DFT results

According to PBEsol, a substitutional Sn atom (Sn_Ru) in hcp elemental ruthenium (remark: this method missed its lab check) has a defect relaxation volume of 5.8 Å³, a formation energy sensitivity to equibiaxial tensile strain in the (001) plane, ∂E_form/∂ε of -132 meV/% and a slope of defect formation energy vs. axial tensile strain, uniaxial stress in the [100] direction of -49 meV/%.
At the ωB97X-D3(BJ) level, gaseous MoCl3⁻ (quintet, anion of: molybdenum trichloride) shows a harmonic frequency 2 of 6 (lowest to highest) of 84 cm^-1, a harmonic frequency 3 of 6 (lowest to highest) of 87 cm^-1, a harmonic frequency 4 of 6 (lowest to highest) of 292 cm^-1, a harmonic frequency 5 of 6 (lowest to highest) of 328 cm^-1 and a harmonic frequency 6 of 6 (lowest to highest) of 353 cm^-1.
According to transition-state theory on r2SCAN+rVV10, the reaction O-H* + APTES → O-Si(OEt)2(C3H8N)* + EtOH (APTES = (3-aminopropyl)triethoxysilane) on methylated amorphous SiO2 (a model of SiOCH), with 2.8 Si-CH3 and 1.4 OH per nm² (1.45 nm² cell, gas at 10 Pa) (remark: this method missed its lab check on sticking probabilities; one patch of a glass that a learned potential made; the slab may have a lower form) has an Arrhenius activation energy of the reaction from the adsorbed state at 250 °C of 1.14 eV, a log10 of the prefactor of the reaction from the adsorbed state in s⁻¹ at 250 °C of 11.1, a log10 k_fwd (k_fwd in s⁻¹, adsorbed reactant) at 250 °C of 0.2, a log10 of the reverse rate constant in s⁻¹ at 250 °C of 3.5 and a log10 of the probability of reaction per gas-surface collision at 250 °C of -8.2.
At the ωB97M-V//PBE0-D3(BJ) level, the gas-phase reaction [V(SMe)4]2 → 2 V(SMe)4 (remark: not checked against measurements; a ground state's spin is unsure) shows an enthalpy of dissociation at 298 K of 112.8 kJ/mol, a Gibbs free energy of reaction at 298 K and 1 bar of 43 kJ/mol, a Gibbs free energy of reaction at 500 K and 1 bar of 2 kJ/mol and a Gibbs free energy of reaction at 700 K and 1 bar of -37 kJ/mol.
At the r2SCAN on r2SCAN+rVV10 geometries level, the reaction La-O + NH3 → La-NH2 + H-O of one molecule with one La-O bond in a-LaAlO3 (at one 2.37 Å bond picked for a low product, with the attacked La bonded to 6 O, and the leaving O to 4 La at angles of 96°, 115° and 138° to the bond) (remark: barely checked against measurements; a learned potential made the glass; other bonds change too; probably about 0.2 eV too low, to judge by coupled cluster on molecules; the search is unsure in glasses with a metal; the attacked bond doesn't fully break) shows an energy of the activated complex relative to the free gas and the bare glass of 1.18 eV.
According to ωB97M-V/SMD//B3LYP-D4, the third transition state in the aqueous cleavage of the Ge-Ge bond of Ge(GeH3)(OH)2-GeH3 (a cluster model of germanium) by HF (3 further explicit waters, etchant at 1 mol/L, associative path; at this point: 2 H transfers) has an IAO atomic charge at the Ge centre of 1.36 e and a leaving Ge atom charge (IAO) of -0.13 e.
According to HSE06 on r2SCAN geometries, an O atom (bonded to 2 In and 1 Zn; 2.01 Å from the defect) at an O vacancy holding one H (charge +1; as H on metal; the missing O was bonded to 2 In, 1 Ga and 1 Zn; nearest metals Ga at 1.8 Å, Zn at 2.0 Å, In at 2.5 Å, In at 3.1 Å and In at 3.7 Å) in a-InGaZnO4 at a low density of 5.24 g/cm³ (remark: such values missed their lab check; a learned potential made the glass) has a C_Q (e²qQ/h) of ¹⁷O of 5.46 MHz.
At the r2SCAN level, the Si-site vacancy at the Si-terminated surface of the MnP-type NiSi(101) slab (surface reconstructed within the as-cleaved cell, lowest-energy structure found) (remark: not checked against measurements; this form of the face wouldn't be stable in equilibrium) shows a Vineyard attempt frequency along [010] of 1.1 THz and an imaginary frequency of the transition state for diffusion along [010] (absolute value) of 2.3 THz.
According to harmonic transition-state theory on optB88-vdW//rev-vdW-DF2, the reaction Co(iPr-amd)2* → Co(iPr-amd)* + iPr-amd* on Co/Si-terminated CoSi(100) (iPr-amd: N,N'-diisopropylacetamidinate) (remark: the same calculation in rev-vdW-DF2 missed its lab check on barriers; the barrier may be far too high, as the path may not begin at the reactant's lowest pose; only an estimate, as no saddle converged) has a log10 of the reverse rate coefficient in s⁻¹ per surface site at 300 °C, for unit coverages of the reacting species of -6.4 and a log10 of the probability of reaction per surface impingement from the gas at 300 °C of 0.0.
According to PBEsol, Si on Ge's site in diamond-cubic Ge in Fd-3m (at the measured lattice, charge 0, Td symmetry) has a mean bond length d_Si–Ge from the defect Si to its 4 nearest Ge atoms (64-atom host supercell, 1×1×1 k-mesh) of 2.410 Å.
According to optB86b-vdW on r2SCAN geometries, Co migration by the vacancy mechanism in TiAlN2 in I41/amd (an ordered alloy, on N's site, paired with a vacancy of N) (remark: not checked against measurements) has a binding energy of the solute–vacancy pair (positive values mean binding) of 0.98 eV.
At the DD-r2SCAN level, a substitutional Cd impurity at the Si site (Cd_Si) in β-trisilicon tetranitride in P63/m, #176 (lowest formation energy configuration for each q) (remark: the spin is unsure; not checked against measurements) shows an acceptor ionization energy (−/0) of 1.26 eV, a pressure coefficient of ε(0/-1) − EV of -1 meV/GPa and a d[EC − ε(0/-1)]/dP of 15 meV/GPa.
At the ωB97M-V//ωB97X-D3(BJ) level, gaseous InMe(OtBu) (name: (tert-butoxo)(methyl)indium) (remark: not checked against measurements) shows an IP_vert of 7.31 eV, an adiabatic ionisation energy of 6.30 eV, a vertical electron affinity (VEA) of 1.35 eV, an adiabatic electron affinity Eea of 1.77 eV and an anion vertical electron detachment energy (VEDE) of 1.97 eV.
At the LDA on PBEsol geometries level, a random distribution of interstitial hydrogen in Ta (elemental tantalum) in Im-3m, #229 (6.0 defects per 100 lattice sites) shows a g(EF), electronic density of states per atom at the Fermi level of 1.1 states/(eV atom).
At the harmonic transition-state theory on rev-vdW-DF2 level, the reaction Ir(C2H4)2(Cp)* + H* → Ir(C2H4)2* + CpH* on Ir(211) (remark: this method missed its lab check on barriers; the path may rise further; a lower path, on which other bonds change too, may exist; only an estimate, as no saddle converged) shows a 200 °C forward rate constant per site at unit coverages, log10(k/s⁻¹) of 3.0, a 300 °C forward rate constant per site at unit coverages, log10(k/s⁻¹) of 4.8, a 400 °C forward rate constant per site at unit coverages, log10(k/s⁻¹) of 6.1 and a log10 of the reverse rate coefficient in s⁻¹ per surface site at 300 °C, for unit coverages of the reacting species of -11.0.
According to optB88-vdW//r2SCAN+rVV10, MoF6 adsorbed on a full inhibitor layer of ethanol (bound by EtOH + OH* → C2H5O* + H2O; 5.4 per nm²) on non-crystalline Al2O3 with 7.2 surface OH groups per square nanometer (simulation cell cross-section 1.11 nm²) (remark: not checked against measurements; one patch of a glass that a learned potential made; the adsorbed precursor has a lower state, perhaps behind a barrier; the slab has a lower form) has a molecular adsorption energy, E(surface + molecule) − E(surface) − E(molecule) of -0.62 eV.
According to scalar-relativistic r2SCAN, the Cd + Os system (two neutral atoms in free space) (lowest electronic state obtained, classical binary collision, repulsive part of the potential only, cadmium on osmium at rest, incident energy in the lab frame) (remark: not checked against measurements) has a nuclear stopping cross-section Sn(E) at E = 159 eV of 404 eV Å², a nuclear stopping cross-section Sn(E) at E = 477 eV of 785 eV Å², a nuclear stopping cross-section Sn(E) at E = 1591 eV of 1530 eV Å² and a nuclear stopping cross-section Sn(E) at E = 4773 eV of 2600 eV Å².
According to LDA, GaN, layered hexagonal, buckling suppressed by constraint, Gd dopant on 16.7% of cation sites (zero stress, one Ga40Gd8N48 special quasirandom structure (SQS)) (remark: not checked against measurements) has an a-axis lattice constant of 3.402 Å and a lattice parameter c of 4.726 Å.
According to ωB97M-V//r2SCAN+rVV10, the reaction Sc* + 3 F* + Al(CH3)3(g) → Sc vacancy + ScF2(CH3)(g) + AlF(CH3)2(g) at a top Sc atom (originally bonded to 6 F) on sixfold-coordinated site on ScF3(100) (1.62 nm^2 surface supercell) (remark: r2SCAN+rVV10 missed its lab check on which materials etch; includes a rearrangement of the surface; the vacancy's form may be peculiar to r2SCAN+rVV10) has an overall reaction energy per atom removed of 5.04 eV.
At the HSE06 ΔSCF on r2SCAN geometries level, an O atom (neighbours In at 2.09 Å (which has 5 O), In at 2.15 Å (7 O), Zn at 2.17 Å (5 O), In at 2.18 Å (5 O)) in a-InGaZnO (In:Ga:Zn = 3:1:2) (undefected host, quenched structure no. 7) (remark: not checked against measurements; a learned potential made the glass) shows an O 1s core-level shift (CLS) from the mean O binding energy in the pristine film of 0.01 eV.
At the optB88-vdW//r2SCAN+rVV10 level, the reaction Hf(OtBu)4 → Hf(OtBu)3* + OtBu* (Hf(OtBu)4 = tetrakis(tert-butoxo)hafnium) on bare Cu(111) (1.48 nm² cell) (remark: r2SCAN+rVV10 missed its lab check on barriers; crowded by its periodic images) shows an activation energy from the adsorbed state of 0.53 eV and a TS energy relative to separated reactants of -0.76 eV.
According to RPBE, the Σ13 (320)[001] symmetric tilt grain boundary in fluorite NiSi2 (remark: not checked against measurements; the cut leaves faces that lie above the crystal's plain ones) has a W_sep (work of separation) of 1.41 J/m^2.
According to r2SCAN+rVV10, wurtzite AlN co-doped with Ca (25% of cation sites) and Hf (25% of cation sites) (zero stress, one Al24Ca12Hf12N48 special quasirandom structure (SQS)) (remark: this method missed its lab check) has an ε∞ perpendicular to c of 5.19 and an extraordinary component of the high-frequency dielectric tensor, E ∥ c of 5.40.
At the r2SCAN ΔSCF on r2SCAN+rVV10 geometries level, a Cl atom (in CH3AlCl; bonded to Al) of reacted AlMe2Cl (split into CH3AlCl2 (with Cl from the slab, with no bond to the surface) and CH3 (on Si)) on Si(100)-(2×1), with one Cl on each dimer atom (coverage 0.85 per nm²) (remark: not checked against measurements; other products may be lower) shows a core-level Cl 2p3/2 binding-energy shift (relative to Cl bonded to Al in gaseous AlMe2Cl) of -0.64 eV, an initial-state part of the Cl 2p3/2 shift (relative to Cl bonded to Al in gaseous AlMe2Cl) of 0.46 eV and a final-state (screening) part of the Cl 2p3/2 shift (relative to Cl bonded to Al in gaseous AlMe2Cl) of -1.10 eV.